Calculated properties

| crystal | symmetry | system | functional | density of states within about 0.2 eV of the Fermi energy [states/eV per atom] |
|---|---|---|---|---|
| antifluorite Mg2Sn | Fm-3m | (110) surface, 14.3 Å film | PBE+D3(BJ) | 0.051 |